DFT results

hybrid DFT (HSE06) run on orthorhombic CdMg2S2Se(100) slab [Cmc21, No. 36], 12.3 Å film finished: avg. NN distance r_NN = 2.441 Å, distance between the top and bottom atomic planes of the slab = 10.72 Å, minimum nearest-neighbour distance = 2.355 Å
DFT (r2SCAN) run on Sc2NiAg [P4/mmm], (110) surface, 4.5 Å film finished: avg. NN distance r_NN = 2.553 Å, distance between the top and bottom atomic planes of the slab = 2.350 Å, minimum nearest-neighbour distance = 2.461 Å
DFT (r2SCAN) run on monoclinic NbTaAsP(010) slab [Cm, No. 8], 8.4 Å film finished: avg. NN distance r_NN = 2.490 Å, distance between the top and bottom atomic planes of the slab = 7.071 Å, minimum nearest-neighbour distance = 2.383 Å
DFT (r2SCAN) run on tetragonal Al2CoTa(110) slab [P4/mmm, No. 123], 8.0 Å film finished: avg. NN distance r_NN = 2.516 Å, distance between the top and bottom atomic planes of the slab = 6.115 Å, minimum nearest-neighbour distance = 2.430 Å
DFT (r2SCAN) run on trigonal Ni2Pt7(11-20) slab [P-31m, No. 162], 7.1 Å film finished: avg. NN distance r_NN = 2.610 Å, distance between the top and bottom atomic planes of the slab = 6.046 Å, minimum nearest-neighbour distance = 2.584 Å
HSE06+D3 run on trigonal V2Pd3S8 [P-3m1, No. 164], 2D sheet, 2 layers finished: avg. NN distance r_NN = 2.159 Å, thickness t measured between outermost atomic centres = 14.88 Å, avg. interlayer spacing = 6.895 Å
HSE06+D3 run on monoclinic MoWSe2Te2 [C2/m, No. 12], 2D sheet, 1 layer finished: avg. NN distance r_NN = 2.577 Å, thickness t measured between outermost atomic centres = 3.462 Å, cell length a = 3.380 Å, b-axis lattice constant = 5.855 Å
DFT (r2SCAN) run on La3Ni2Ge2 [Immm], (100) surface, 10.6 Å film finished: avg. NN distance r_NN = 2.635 Å, distance between the top and bottom atomic planes of the slab = 8.704 Å, minimum nearest-neighbour distance = 2.271 Å
DFT-PBEsol run on RbLiCd3O4 [Cm], (010) surface, 7.3 Å film finished: avg. NN distance r_NN = 2.101 Å, distance between the top and bottom atomic planes of the slab = 5.733 Å, minimum nearest-neighbour distance = 1.852 Å
DFT (r2SCAN) run on orthorhombic CuV3(100) slab [Cmmm, No. 65], 9.2 Å film finished: avg. NN distance r_NN = 2.431 Å, distance between the top and bottom atomic planes of the slab = 7.609 Å, minimum nearest-neighbour distance = 2.407 Å
DFT (r2SCAN) run on cubic NiGe2(111) slab [Fm-3m, No. 225], 13.1 Å film finished: avg. NN distance r_NN = 2.435 Å, distance between the top and bottom atomic planes of the slab = 11.32 Å, minimum nearest-neighbour distance = 2.410 Å
DFT (r2SCAN) run on Y6Zn5Al [Cmmm], (010) surface, 15.0 Å film finished: avg. NN distance r_NN = 3.053 Å, distance between the top and bottom atomic planes of the slab = 12.62 Å, minimum nearest-neighbour distance = 3.021 Å
DFT (r2SCAN) run on monoclinic AuPd5(010) slab [C2/m, No. 12], 4.1 Å film finished: avg. NN distance r_NN = 2.670 Å, distance between the top and bottom atomic planes of the slab = 2.631 Å, minimum nearest-neighbour distance = 2.630 Å
DFT (r2SCAN) run on PdCuZnAl [F-43m], (110) surface, 4.2 Å film finished: avg. NN distance r_NN = 2.543 Å, distance between the top and bottom atomic planes of the slab = 2.295 Å, minimum nearest-neighbour distance = 2.525 Å
hybrid DFT (HSE06) run on trigonal Sn2CaTe3(11-20) slab [P-3m1, No. 164], 11.1 Å film finished: avg. NN distance r_NN = 3.037 Å, distance between the top and bottom atomic planes of the slab = 9.041 Å, minimum nearest-neighbour distance = 2.983 Å
DFT (r2SCAN) run on tetragonal Al2CuAgSe4(100) slab [I-42m, No. 121], 8.4 Å film finished: avg. NN distance r_NN = 2.357 Å, distance between the top and bottom atomic planes of the slab = 8.802 Å, minimum nearest-neighbour distance = 2.208 Å
DFT (r2SCAN) run on V3W3Ge2 [R32], (10-10) surface, 7.9 Å film finished: avg. NN distance r_NN = 2.468 Å, distance between the top and bottom atomic planes of the slab = 6.381 Å, minimum nearest-neighbour distance = 2.399 Å
DFT-PBEsol run on Ag4Au, (10-11) thin film, about 10 Å thick ({733} on the underlying cubic axes), with Li for the outermost Ag finished: avg. NN distance r_NN = 2.768 Å, thickness t measured between outermost atomic centres = 8.925 Å, first-neighbor distance from a substitutional site to the film's host atoms = 2.642 Å
DFT-PBEsol run on Mg3Gd2Ni2 [Cmmm], (110) surface, 7.6 Å film finished: avg. NN distance r_NN = 2.669 Å, distance between the top and bottom atomic planes of the slab = 6.975 Å, minimum nearest-neighbour distance = 2.396 Å
r²SCAN+D3(BJ) run on ScBr3 [R-3], sheet, 2 layers finished: avg. NN distance r_NN = 2.647 Å, thickness t measured between outermost atomic centres = 9.341 Å, avg. interlayer spacing = 6.291 Å
DFT (r2SCAN) run on Ir5ZnAl4 [P4/mmm], (110) surface, 8.4 Å film finished: avg. NN distance r_NN = 2.535 Å, distance between the top and bottom atomic planes of the slab = 6.625 Å, minimum nearest-neighbour distance = 2.488 Å
DFT (r2SCAN) run on SrIrNiSb2 [P4/nmm], (100) surface, 11.4 Å film finished: avg. NN distance r_NN = 2.675 Å, distance between the top and bottom atomic planes of the slab = 9.790 Å, minimum nearest-neighbour distance = 2.434 Å
DFT (r2SCAN) run on Fe5Co4Pd [P4/m], (101) surface, 10.4 Å film finished: avg. NN distance r_NN = 2.395 Å, distance between the top and bottom atomic planes of the slab = 9.703 Å, minimum nearest-neighbour distance = 2.289 Å
DFT (r2SCAN) run on rhombohedral NiSr8Ba6(0001) slab [R-3, No. 148], 13.9 Å film finished: avg. NN distance r_NN = 3.682 Å, distance between the top and bottom atomic planes of the slab = 10.69 Å, minimum nearest-neighbour distance = 2.926 Å
DFT-PBEsol run on Cu2Pd3Mg, (10-10) thin film, about 7 Å thick ({211} on the underlying cubic axes), with Ni for the outermost Cu finished: avg. NN distance r_NN = 2.519 Å, thickness t measured between outermost atomic centres = 5.680 Å, first-neighbor distance from a substitutional site to the film's host atoms = 2.484 Å
DFT (r2SCAN) run on hexagonal PtTi6Te2(10-10) slab [P-62m, No. 189], 12.5 Å film finished: avg. NN distance r_NN = 2.664 Å, distance between the top and bottom atomic planes of the slab = 10.69 Å, minimum nearest-neighbour distance = 2.454 Å
DFT (r2SCAN) run on rhombohedral YCaTeSe(11-20) slab [R3m, No. 160], 4.2 Å film finished: avg. NN distance r_NN = 2.806 Å, distance between the top and bottom atomic planes of the slab = 2.957 Å, minimum nearest-neighbour distance = 2.721 Å
DFT (r2SCAN) run on monoclinic RhZrSc4(110) slab [C2/m, No. 12], 12.6 Å film finished: avg. NN distance r_NN = 2.738 Å, distance between the top and bottom atomic planes of the slab = 11.90 Å, minimum nearest-neighbour distance = 2.537 Å
DFT (r2SCAN) run on tetragonal GaBa5(110) slab [P4/mmm, No. 123], 8.8 Å film finished: avg. NN distance r_NN = 3.911 Å, distance between the top and bottom atomic planes of the slab = 6.495 Å, minimum nearest-neighbour distance = 3.396 Å
DFT (r2SCAN) run on orthorhombic GaInBSb3(100) slab [Imm2, No. 44], 6.2 Å film finished: avg. NN distance r_NN = 2.521 Å, distance between the top and bottom atomic planes of the slab = 4.947 Å, minimum nearest-neighbour distance = 2.247 Å
DFT-PBEsol run on PdLa2Ca, (100) thin film, about 11 Å thick (on the ordered crystal's own axes), with Mg for the outermost Ca finished: avg. NN distance r_NN = 2.883 Å, thickness t measured between outermost atomic centres = 10.03 Å, first-neighbor distance from a substitutional site to the film's host atoms = 3.117 Å
DFT (r2SCAN) run on monoclinic SnCuPt4(100) slab [C2/m, No. 12], 8.8 Å film finished: avg. NN distance r_NN = 2.649 Å, distance between the top and bottom atomic planes of the slab = 7.069 Å, minimum nearest-neighbour distance = 2.628 Å